Calculations on the (100) surface of rutile CrO2 (space group P42/mnm) (11.0 Å film) with GGA-PBEsol yield a D(E) averaged from about 0.2 eV below to about 0.2 eV above EF of 0.349 states/eV per atom, a degree of spin polarisation around EF of 99.88 % and a maximum atom-resolved spin moment of 2.116 Bohr magnetons.
Calculations on a (11-20)-oriented surface of hexagonal AlCo3 (space group P-6m2, hexagonal) (film 3.8 angstroms in thickness) with r²SCAN yield a net spin moment of 1.33 μB/atom.
With BEEF-vdW, we obtain for La6CoZn2 (space group P-62m) a D(E) averaged from about 0.4 eV below to about 0.4 eV above EF of 1.316 states/eV per atom.
With DFT-LDA, we obtain for Sb substituting for S (6-fold site) in CsAgS3 (space group C2/c) (1 in 24) a total magnetization of the cell of 1 Bohr magnetons and a maximum atom-resolved spin moment of 0.626 Bohr magnetons.
With r²SCAN, we obtain for neutral In on the S site (site 2 of 2) in monoclinic InS4Sc6 (space group P21/m, monoclinic) (supercell size: 44 atoms) a D(E) averaged from about 0.4 eV below to about 0.4 eV above EF of 0.528 states/eV per atom.
With GGA-PBEsol, we obtain for a (100)-oriented surface of α-PdTi (film 13.6 angstroms in thickness) a D(E) averaged from about 0.2 eV below to about 0.2 eV above EF of 1.338 states/eV per atom.
Calculations on Ca6MgGa (space group C2/m) with PBEsol+D3(BJ) yield a D(E) averaged from about 0.4 eV below to about 0.4 eV above EF of 0.888 states/eV per atom.
With DFT-LDA, we obtain for the neutral N vacancy (next to 1 Ge and 3 Si) in rhombohedral Ge2N8Si3Sn (space group R-3m, rhombohedral) (28-site supercell, all Δμ = 0 relative to the elemental phases) (remark: doubtful: it includes the strain energy of another functional's geometry) a defect formation energy of 4.21 eV.